Q: What does r²SCAN give for the (111) surface of TaNi (space group Cmcm) (no spin)?
A: The surface energy is 2.4 J/m².

Q: What does r²SCAN give for V$_8$GaC$_4$ (space group P$\bar{3}$m1)?
A: The calculated band gap is 0.0 eV.

Q: What does r²SCAN give for Pd$_3$Zn (space group I4/mmm)?
A: The formation energy is -0.3 eV per atom.

Q: What does r²SCAN give for a (112)-oriented SrZnIn$_3$ surface (space group I4mm) (remark: on the Zn side of (112), C next to Zn, H to In and Zn)?
A: The barrier to splitting adsorbed CH4 in r2SCAN is 1.89 eV, the barrier to splitting gaseous CH4 in r2SCAN is 1.715 eV and the transition-state energy for splitting CH4 in r2SCAN is 1.71 eV.